DFT results

formula & symmetry & method & B$_0$ [GPa] \\
\hline
K$_2$BiAuO$_4$ & C2/m, No. 12 & DFT (r2SCAN) & 52 \\